{"compound": "amorphous InGaZnO4 of low density (5.53 g/cm³)", "system": "Ga atom (bonded to 4 O; 3.86 Å from the defect) at an O vacancy holding two H (charge +2; as one H on metal and a hydroxyl; the missing O was bonded to 2 In, 1 Ga and 1 Zn; nearest metals Ga at 1.7 Å, Zn at 2.0 Å, In at 2.6 Å, In at 2.9 Å and Ga at 3.1 Å)", "method": "r2SCAN", "remark": "not checked against measurements; a learned potential made the glass; without the cell's charged background, about 0.2 eV higher per unit of positive charge; with the core hole its sign may differ", "initial-state Ga 1s core-level binding energy shift relative to the Ga average in the defect-free film [eV]": -0.03, "initial-state Ga 1s core-level binding energy shift relative to the same atom in the defect-free structure [eV]": -0.18}